Calculated properties

crystal	symmetry	theory	remark	ΔHf [eV per atom]
Ga3AlO6	Cm	PBE	doubtful: it includes the strain energy of another functional's geometry	-2.05